DFT results

- C4H10N8O8 (P2_1/c, no. 14): r2SCAN+rVV10 mean Bader charge (C) 0.38 e, mean Bader charge (H) 0.28 e, mean Bader charge (O) -0.52 e, mean Bader charge (N) -0.02 e
- C26H28Cl2N4O2RuS2 (C2): r2SCAN+rVV10 mean Bader charge (Cl) -0.28 e
- Ca2AuZn2 (C2/m): r²SCAN mean Bader charge (Ca) 1.36 e, mean Bader charge (Au) -1.46 e, mean Bader charge (Zn) -0.63 e
- Ba3IrLaO6 (R-3c, no. 167): r²SCAN mean Bader charge (Ba) 1.53 e, mean Bader charge (La) 1.96 e, mean Bader charge (Ir) 1.24 e, mean Bader charge (O) -1.30 e